crystal & space group & case & theory & remark & result & measured \\
\hline
rhombohedral AgNiAsBr & R3m, #160 & - & DFT (PBE) & - & DOS within ~0.2 eV of E$_F$ 0.665 states/eV per atom; mean Fermi velocity ⟨v$_F$⟩ 3.210 10⁵ m/s & - \\
beta-Sn$_3$N$_4$ & P6$_3$/m, #176 & - & PET-OMat-S (machine-learned potential) & - & volume 17 A^3/atom & - \\
cubic TaRu$_2$Ag & Fm$\bar{3}$m, #225 & - & DFT (PBE) & without LO-TO splitting & highest phonon wavenumber at q = 0 (without LO–TO splitting) 202 cm⁻¹ & - \\
Li2CoMn3O8 & R3m & - & PBEsol+U & - & maximum local spin moment 3.034 Bohr magnetons & - \\
GdYN2 & P-6m2 & at 15 GPa & DFT (PBEsol) & - & softest optical mode frequency at q = 0 (negative if unstable) -72.19 cm⁻¹ & - \\
Ge2SeSO6 & Pm & - & SCAN & - & formation enthalpy -1.1 eV atom⁻¹ & - \\
cubic CuCo$_4$AlSe$_8$ & F$\bar{4}$3m, #216 & - & DFT (PBE) & doubtful: the gap is so narrow that the bands may be inverted & m$_h$* (harmonic average over directions) 3.810 mₑ & - \\
Li2PbNAs & P4/mmm & +0.5% biaxial strain in the (001) plane & optB88-vdW & without LO-TO splitting & highest phonon wavenumber at q = 0 (without LO–TO splitting) 523 cm⁻¹ & - \\
tetragonal GaAl$_2$As$_3$ & I$\bar{4}$m2, #119 & [001] axis strained uniaxially by +2% & DFT (PBEsol) & - & softest optical mode frequency at q = 0 (negative if unstable) 77.69 cm⁻¹ & - \\
trigonal SnSi$_2$CGe$_2$ & P3m1, #156 & - & DFT (PBEsol) & - & a-axis lattice constant 3.665 Å; cell length c 19.58 Å; density 4.842 g/cm^3; nearest-neighbor distance averaged over all atoms 2.254 Å; shortest C–neighbor distance in the first coordination shell 1.880 Å; distance from C to its farthest first-shell neighbor 2.203 Å & - \\
rhombohedral CaCo$_4$O$_8$ & R$\bar{3}$m, #166 & - & DFT (PBE) & - & DOS within ~0.4 eV of E$_F$ 0.556 states/eV per atom; spin polarization ratio near the Fermi energy -61.32 %; maximum local spin moment 0.420 Bohr magnetons & - \\
trigonal MnVAs$_2$ & P$\bar{3}$m1, #164 & - & DFT (PBEsol) & - & total magnetic moment per atom 0.8 μ_B/atom & - \\
trigonal ordered Cd$_{0.5}$Hg$_{0.5}$S & P3m1, #156 & +2.4% isotropic strain within the (10$\bar{1}$0) plane & PET-MAD-S 1.6 (machine-learned potential) & - & volume 26 A^3/atom & - \\
trigonal VW$_3$S$_7$Se & P3m1, #156 & at the lattice parameters of NbW$_3$S$_7$Se & DFT-LDA & - & DOS within ~0.4 eV of E$_F$ 0.222 states/eV per atom & - \\
rutile TiO$_2$ & P4$_2$/mnm, #136 & under +5.4% shear between [110] and [001] & AM05 & - & m$_h$* (harmonic average over directions) 4.517 mₑ; strain energy E$_s$ 11.21 meV per atom; tangential stress 6.379 GPa & unstrained TiO2 (anatase, I41/amd): hole mass 0.8 m_e \\
cubic MgGa$_2$O$_4$ & Fd$\bar{3}$m, #227 & at the lattice parameters of CdGa$_2$O$_4$ & WC & - & calculated E$_g$ (direct) 2.512 eV & - \\
Ga4TeSe2S & P3m1 & - & PBE+D3(BJ) & - & softest optical mode frequency at q = 0 (negative if unstable) 19.84 cm⁻¹ & - \\
trigonal PbHgSeTe & P3m1, #156 & at the lattice parameters of PbCdSeTe & HSE06@PBE & doubtful: the step to a band edge, which was taken from another method's bands, may not hold here & calculated E$_g$ (direct) 0.498 eV & - \\
rhombohedral PtAuIn$_2$Ge$_2$ & R$\bar{3}$m, #166 & [11$\bar{2}$0] axis strained uniaxially by +0.8% & DFT (PBE) & - & DOS within ~0.2 eV of E$_F$ 0.399 states/eV per atom; strain energy E$_s$ 0.148 meV per atom; σ (uniaxial, tension positive) 0.286 GPa & - \\
rhombohedral CoNiTi$_2$O$_6$ & R3, #146 & under +4.5% shear between [1$\bar{1}$00] and [11$\bar{2}$0] & DFT (PBE) & - & nearest-neighbor distance averaged over all atoms 1.912 Å; shortest Ni–neighbor distance in the first coordination shell 2.036 Å; distance from Ni to its farthest first-shell neighbor 2.122 Å & - \\
orthorhombic TiW & Cmmm, #65 & [010] axis strained uniaxially by +1.5% & EAM (force field) & - & strain energy E$_s$ 2.874 meV per atom; σ (uniaxial, tension positive) 3.623 GPa & - \\
Ge2SSe & - & sheet & HSEsol & - & calculated VBM–CBM gap 1.5 eV & - \\
Mo2S3Te & P-3m1 & - & HSE06@PBE & - & calculated VBM–CBM gap 0.5 eV & - \\
trigonal Cs$_3$As$_5$O$_9$ & P31m, #157 & - & DFT-LDA & - & calculated E$_g$ (direct) 2.993 eV & - \\